formula, symmetry, system, method, magnetic moment on the Sb atom [μB], trace of the relaxation volume tensor [Å3], shortest Sb-Al interatomic distance [Å]
Al, Fm-3m, Sb on Al's site, r2SCAN, 0, 12.4, 2.92